## ruthenium incorporated on the nickel sublattice at the Σ5 (310) symmetric tilt grain boundary about [001] in CsCl-type NiAl, 3.86 solute atoms per nm²
PBEsol + Landauer transport results
remark: the same calculation in r2SCAN missed its lab check on pure metals' clean boundaries; may not be converged
excess specific resistance relative to the clean boundary: 0.065 fΩ m²
resistance-area product: 0.621 fΩ m²
mean electron reflectivity: 38.5 %
Landauer conductance per unit cross-sectional area: 0.6197 ×10¹⁵ S/m²

## W-doped (11-24)[1-100] symmetric tilt grain boundary in hcp Ru, substituting for Ru, 1.55 solute atoms per nm²
LAK + Landauer transport results
remark: the same calculation in r2SCAN missed its lab check on pure metals' clean boundaries; may not be converged
excess specific resistance relative to the clean boundary: 0.001 fΩ m²
resistance-area product: 0.750 fΩ m²
mean electron reflectivity: 57.0 %
Landauer conductance per unit cross-sectional area: 0.7599 ×10¹⁵ S/m²

## bcc-Mo Σ11[1-10](113) STGB with F impurities, interstitial, 3.04 solute atoms per nm²
PBEsol + Landauer transport results
remark: the same calculation in r2SCAN missed its lab check on pure metals' clean boundaries; the solute changed the boundary's structure; may not be converged
excess specific resistance relative to the clean boundary: 0.194 fΩ m²
resistance-area product: 1.01 fΩ m²
mean electron reflectivity: 56.0 %
Landauer conductance per unit cross-sectional area: 0.5540 ×10¹⁵ S/m²

## Co at the (221)[1-10] Σ9 STGB of fcc Cu, substituting for Cu, 5.21 solute atoms per nm²
LDA + Landauer transport results
remark: the same calculation in r2SCAN missed its lab check on pure metals' clean boundaries; the solute hardly binds there; the solute's site lies off the boundary plane; what a magnetic solute adds depends strongly on the functional
excess specific resistance relative to the clean boundary: 0.258 fΩ m²
resistance-area product: 0.499 fΩ m²
mean electron reflectivity: 36.3 %
Landauer conductance per unit cross-sectional area: 0.7271 ×10¹⁵ S/m²

## Al impurity in a Σ3 [1-10](112) symmetric tilt boundary of FCC Rh, substituting for Rh, 2.83 solute atoms per nm²
PBEsol + Landauer transport results
remark: the same calculation in r2SCAN missed its lab check on pure metals' clean boundaries; may not be converged
excess specific resistance relative to the clean boundary: 0.115 fΩ m²
resistance-area product: 0.501 fΩ m²
mean electron reflectivity: 53.5 %
Landauer conductance per unit cross-sectional area: 1.069 ×10¹⁵ S/m²

## interstitial B at the Σ5(310)[001] STGB in CsCl-type RuAl, 1.18 solute atoms per nm²
LAK + Landauer transport results
remark: the same calculation in r2SCAN missed its lab check on pure metals' clean boundaries; may not be converged
excess specific resistance relative to the clean boundary: -0.32 fΩ m²
resistance-area product: 2.25 fΩ m²
mean electron reflectivity: 74.6 %
Landauer conductance per unit cross-sectional area: 0.3308 ×10¹⁵ S/m²

## Mn substitutionals on Si sites at the (011) TB in C54 TiSi2, 0.88 solute atoms per nm², with a the shortest axis and c the longest
LDA + Landauer transport results
remark: the same calculation in r2SCAN missed its lab check on pure metals' clean boundaries; what a magnetic solute adds depends strongly on the functional; the functionals differ on the solute's moment; may not be converged
excess specific resistance relative to the clean boundary: 0.285 fΩ m²
resistance-area product: 1.08 fΩ m²
mean electron reflectivity: 39.7 %
Landauer conductance per unit cross-sectional area: 0.3679 ×10¹⁵ S/m²

## Al at the Σ9 (221)[1-10] symmetric tilt grain boundary in fcc Ir, substituting for Ir, 2.25 solute atoms per nm²
r2SCAN + Landauer transport results
remark: this method missed its lab check on pure metals' clean boundaries; may not be converged
excess specific resistance relative to the clean boundary: 0.183 fΩ m²
resistance-area product: 0.818 fΩ m²
mean electron reflectivity: 61.6 %
Landauer conductance per unit cross-sectional area: 0.7528 ×10¹⁵ S/m²

## W substituting for Al at the Σ5 (210)[001] symmetric tilt grain boundary in L12 Al3Sc, 0.89 solute atoms per nm²
r2SCAN + Landauer transport results
remark: this method missed its lab check on pure metals' clean boundaries; may not be converged
excess specific resistance relative to the clean boundary: 0.56 fΩ m²
resistance-area product: 2.10 fΩ m²
mean electron reflectivity: 54.7 %
Landauer conductance per unit cross-sectional area: 0.2609 ×10¹⁵ S/m²

## (101)[010] symmetric tilt boundary of a θ-CuAl2 bicrystal with nitrogen in interstitial boundary sites, 4.34 solute atoms per nm²
PBEsol + Landauer transport results
remark: the same calculation in r2SCAN missed its lab check on pure metals' clean boundaries; a lower structure of the clean boundary exists; may not be converged
excess specific resistance relative to the clean boundary: 0.221 fΩ m²
resistance-area product: 0.859 fΩ m²
mean electron reflectivity: 46.5 %
Landauer conductance per unit cross-sectional area: 0.5412 ×10¹⁵ S/m²

## Mn substituting for Mo at the (112)[1-10] symmetric tilt grain boundary in C11b MoSi2, 4.89 solute atoms per nm²
PBEsol + Landauer transport results
remark: the same calculation in r2SCAN missed its lab check on pure metals' clean boundaries; the functionals differ widely on the added resistance; what a magnetic solute adds depends strongly on the functional; the functionals differ on the solute's moment; may not be converged; sensitive to the cell, as the crystal has few channels; its magnetic state is unsure
excess specific resistance relative to the clean boundary: 13.2 fΩ m²
resistance-area product: 26.9 fΩ m²
mean electron reflectivity: 79.6 %
Landauer conductance per unit cross-sectional area: 0.02953 ×10¹⁵ S/m²

## C at the Σ3 (111)[1-10] STGB in bcc W, interstitial, 1.44 solute atoms per nm²
PBEsol + Landauer transport results
remark: the same calculation in r2SCAN missed its lab check on pure metals' clean boundaries; may not be converged
excess specific resistance relative to the clean boundary: -0.11 fΩ m²
resistance-area product: 1.30 fΩ m²
mean electron reflectivity: 54.7 %
Landauer conductance per unit cross-sectional area: 0.4201 ×10¹⁵ S/m²

## Sn replacing Ni at a (110) twin boundary in NiSi (MnP-type), 1.47 solute atoms per nm²
r2SCAN + Landauer transport results
remark: this method missed its lab check on pure metals' clean boundaries; may not be converged
excess specific resistance relative to the clean boundary: 0.040 fΩ m²
resistance-area product: 1.21 fΩ m²
mean electron reflectivity: 42.3 %
Landauer conductance per unit cross-sectional area: 0.3495 ×10¹⁵ S/m²